Computed values

clean Mo(110) vs. amorphous SiO2 with 4.1 OH/nm², initial uptake of MoCl5 after the inhibitor imidazole (100 Pa; a layer with a one-molecule gap in each cell wherever it stays), precursor at 10 Pa / transition-state theory on rev-vdW-DF2//r2SCAN+rVV10 (no better than guessing on published processes) (remark: this method missed its lab check on sticking probabilities; first steps on ideal surfaces, not a film's selectivity; one patch of a glass that a learned potential made; the slab has a lower form; this approach missed its lab check on selectivity; uptake on Mo(110) may be too high; uptake on SiO2 may be too low) / base-10 logarithm of the uptake rate on Mo(110) relative to SiO2 at 250 °C: 2.0 / base-10 logarithm of the uptake rate on Mo(110) relative to SiO2 at 400 °C: 2.5 / base-10 logarithm of the uptake rate on Mo(110) relative to SiO2 at 550 °C: 2.8